Computed values

amorphous SiO2 with 4.1 OH per nm², WF6 adsorbed on a full inhibitor layer of bis(dimethylamino)dimethylsilane (bound by SiMe2(NMe2)2 + H* → SiC4H12N* + C2H7N; 2.1 per nm²), less one molecule per cell,, 1.45 nm² cell, gas at 10 Pa; transition-state theory on optB88-vdW//r²SCAN+rVV10 (remark: not checked against measurements; one patch of a glass that a learned potential made; the reference layer relaxed to a lower form; the slab has a lower form; with estimated vibrations); log10 of the equilibrium fractional coverage by the intact molecule at 400 °C, ignoring reactions -8.1
pristine W(110), Mo(CO)6 adsorbed on a full inhibitor layer of hexanethiol (bound by HexSH → C6H13S* + ½ H2; 6.1 per nm²), less one molecule per cell,, cell footprint 1.48 nm², gas pressure set to 10 Pa; transition-state theory on r²SCAN+rVV10 (remark: not checked against measurements; the reference layer relaxed to a lower form; with estimated vibrations); log10 of the equilibrium fractional coverage by the intact molecule at 250 °C, ignoring reactions -8.6
amorphous Si3N4 with 4.3 NH2 and 4.3 NH per nm², tetrakis(dimethylamido)hafnium adsorbed on a full inhibitor layer of HCOOH (bound by HCOOH + NH2* → CHO2* + NH3; 4.3 per nm²), 1.16 nm² cell, gas at 10 Pa; transition-state theory on r²SCAN+rVV10 (remark: not checked against measurements; one patch of a glass that a learned potential made; the slab has a lower form; with estimated vibrations); log10 of the equilibrium fractional coverage by the intact molecule at 250 °C, ignoring reactions -7.8
pristine Mo(110), bis(acetylacetonato)dioxomolybdenum adsorbed on a full inhibitor layer of aniline (bound by aniline → C6H6N* + ½ H2; 2.6 per nm²), less one molecule per cell,, cell footprint 1.54 nm², gas pressure set to 10 Pa; transition-state theory on rev-vdW-DF2//r²SCAN+rVV10 (remark: not checked against measurements; with estimated vibrations); log10 of the equilibrium fractional coverage by the intact molecule at 250 °C, ignoring reactions 0.0
pristine Ru(0001), HfI4 adsorbed on a full inhibitor layer of aniline (bound by aniline → C6H6N* + ½ H2; 1.9 per nm²), less one molecule per cell,, cell footprint 1.57 nm², gas pressure set to 10 Pa; transition-state theory on rev-vdW-DF2//r²SCAN+rVV10 (remark: not checked against measurements; with estimated vibrations); log10 of the equilibrium fractional coverage by the intact molecule at 250 °C, ignoring reactions 0.0
pristine Cu(111), bis(ethylcyclopentadienyl)ruthenium adsorbed on a full inhibitor layer of hexafluoroacetylacetone (enol) (bound by Hhfac → C5HO2F6* + ½ H2; 2.7 per nm²), less one molecule per cell,, cell footprint 1.48 nm², gas pressure set to 10 Pa; transition-state theory on rev-vdW-DF2//r²SCAN+rVV10 (remark: not checked against measurements; the inhibitors move aside, over an unknown barrier; with estimated vibrations); log10 of the equilibrium fractional coverage by the intact molecule at 250 °C, ignoring reactions -4.7
amorphous Al<sub>2</sub>O<sub>3</sub> with 7.2×10¹⁴ OH/cm², tetraisopropoxohafnium adsorbed, cell footprint 2.22 nm², gas pressure set to 10 Pa; transition-state theory on optB88-vdW//r²SCAN+rVV10 (remark: not checked against measurements; includes a surface proton's move; one patch of a glass that a learned potential made; the slab has a lower form); log10 of the equilibrium fractional coverage by the intact molecule at 250 °C, ignoring reactions 0.0
clean a-HfO<sub>2</sub> surface, MoO2Cl2 adsorbed, cell footprint 1.19 nm², gas pressure set to 10 Pa; transition-state theory on optB88-vdW//r²SCAN+rVV10 (remark: not checked against measurements; one patch of a glass that a learned potential made); log10 of the equilibrium fractional coverage by the intact molecule at 250 °C, ignoring reactions 0.0
bare TiN(100) slab, H2 adsorbed on a full inhibitor layer of ethanol (bound by EtOH → C2H5O* + ½ H2; 6.7 per nm²), cell footprint 1.78 nm², gas pressure set to 10 Pa; transition-state theory on rev-vdW-DF2//r²SCAN+rVV10 (remark: r2SCAN+rVV10 missed its lab check on layers' densities and losses); log10 of the equilibrium fractional coverage by the intact molecule at 250 °C, ignoring reactions -11.3